formula  symmetry  method  calculated smallest valence-to-conduction band separation at the same k-point [eV]
NaPaO3  Pm-3m  DFT-HSE06  4.69